Compound	Symmetry	System	Functional	Remark	Result	experiment
Ir2GeSb	Pmc21	-	DFT (r2SCAN)	-	density of states within about 0.2 eV of the Fermi level 0.149 states/eV per atom	-
orthorhombic lanthanum aluminate	Imma	-	DFT (PBEsol)	-	highest zone-centre vibration of the computed cell 751.8 cm⁻¹	-
D03-ordered triiron aluminide	-	under biaxial strain of -1% in the (001) plane	WC	-	density of states within about 0.2 eV of the Fermi level 0.982 states/eV per atom; mean Fermi velocity 2.467 10⁵ m/s; spin polarisation near the Fermi level -51.83 %; largest spin moment on one atom 2.424 μB	unstrained Fe3Al (DO3, Fm-3m): ordered moment 2.16 μB (for Fe, 298 K, Fe_II site (8 Fe neighbours), spin moment, neutron diffraction)
Sc2InAlN4	Pm	+2% uniaxial strain along [010], other dimensions held	DFT (PBEsol)	-	lowest optical phonon at the zone centre (negative if imaginary) 117.7 cm⁻¹; mean electronic relative permittivity 6.528; long-wavelength refractive index (mean over directions) 2.555	-
1T-SnSe2	P-3m1	-	HISS+SOC	-	calculated smallest direct gap 2.046 eV; median energy of the optical transitions 5.232 eV	smallest direct gap 1.97 eV (CdI2 type, single crystal, 77 K, allowed direct transitions, optical absorption edge)
tetragonal W-Pt-Al compound WPtAl$_{2}$	P4/mmm	-	AM05+SOC	-	density of states within about 0.2 eV of the Fermi level 0.472 states/eV per atom; mean Fermi velocity 6.018 10⁵ m/s	-
trigonal PtS$_{3}$SeTi	P3m1	under biaxial strain of -1.6% in the (0001) plane	r2SCAN+D3(BJ)	doubtful: the gap is so narrow that the bands may be crossed or inverted	calculated smallest direct gap 0.486 eV	-
tetragonal FrGaO$_{2}$ (francium gallium oxide)	I$\bar{4}$2d	under biaxial strain of -3.6% in the (001) plane	SG4	-	mean electronic relative permittivity 3.844; long-wavelength refractive index (mean over directions) 1.960; birefringence (extraordinary less ordinary index) 0.002	-
CdZn3S2Te2	R3m	-	PET-OMAD-S+D3(BJ) (machine-learned potential)	-	elastic constant C44 12.50 GPa; Poisson's ratio (Hill average) 0.358; longitudinal speed of sound in a polycrystal 3.927 km/s; transverse speed of sound in a polycrystal 1.849 km/s; elastic Debye temperature 215.1 K	-
orthorhombic V-Pd-Au compound V$_{3}$PdAu	Fmm2	-	vdW-DF2	-	volume 15.8 Å³/atom	-
orthorhombic La-Al-Sn compound La$_{2}$AlSn	Amm2	-	hybrid DFT (HSE06)	-	transverse speed of sound in a polycrystal 2.385 km/s; elastic Debye temperature 251.4 K	-
tetragonal Mo-Ir-Zn compound MoIr$_{2}$Zn	P4/mmm	-	vdW-DF-cx	-	formation energy -0.35 eV/atom	-
monoclinic Cd$_{2}$ZnO$_{3}$ (cadmium zinc oxide)	Cc	-	DFT (r2SCAN)	without LO-TO splitting	highest zone-center phonon frequency 519 cm-1	-
tetragonal LuScCu$_{4}$O$_{8}$ (lutetium scandium copper oxide)	I$\bar{4}$	-	DFT (PBEsol)	-	bulk modulus 182 GPa	-
trigonal MgCd$_{3}$S$_{4}$ (magnesium cadmium sulfide)	P3m1	ε_[0001] = +1.5%, uniaxial	DFT (r2SCAN)	-	lowest optical phonon at the zone centre (negative if imaginary) 35.85 cm⁻¹; mean electronic relative permittivity 4.935; long-wavelength refractive index (mean over directions) 2.222	-
tetragonal Ba$_{2}$TlNbO$_{6}$ (barium thallium niobium oxide)	I4/m	-	hybrid DFT (HSE06)	-	elastic constant C33 229.1 GPa; elastic constant C44 0.32 GPa; Poisson's ratio (Hill average) 0.438; longitudinal speed of sound in a polycrystal 4.737 km/s; transverse speed of sound in a polycrystal 1.578 km/s; elastic Debye temperature 217.8 K	-
PtSi2	Fm-3m	-	SCAN	-	density of states within about 0.4 eV of the Fermi level 0.272 states/eV per atom	-
Zr2MoN	Immm	-	PET-MAD-S 1.6 (machine-learned potential)	-	volume 16.4 Å³/atom	-
tetragonal Hf-Cu-Zn compound Hf$_{4}$CuZn	P4/mmm	-	DFT (r2SCAN)	-	lowest optical phonon at the zone centre (negative if imaginary) 61.39 cm⁻¹	-
monoclinic Sn$_{2}$TaNbO$_{7}$ (tin tantalum niobium oxide)	Cm	ε_[001] = +2%, uniaxial	DFT (r2SCAN)	-	calculated band gap 2.03 eV	-
ZrFe5	F-43m	-	MACE-MPA-0 (machine-learned potential)	-	Poisson's ratio (Hill average) 0.318; longitudinal speed of sound in a polycrystal 5.769 km/s; transverse speed of sound in a polycrystal 2.980 km/s; elastic Debye temperature 416.9 K	-
BeMgCd2TeSe3	Cm	-	DFT (r2SCAN)	-	density 4.893 g/cm³; mean distance to the nearest neighbour 2.437 Å; lattice constant a 8.473 Å; lattice constant b 8.388 Å; lattice constant c 5.946 Å; β of the conventional cell 90.70 °	-
Cs3RbTe2	P-4m2	-	PET-OMAD-S (machine-learned potential)	-	shear modulus (Hill average) 4.27 GPa; Young's modulus (Hill average) 11.35 GPa; elastic constant C11 15.70 GPa; elastic constant C12 9.17 GPa; elastic constant C13 7.96 GPa; elastic constant C33 17.90 GPa	-
cubic HfGe (hafnium germanide)	Fm$\bar{3}$m	-	RPA@r2SCAN	-	formation energy -0.57 eV/atom	-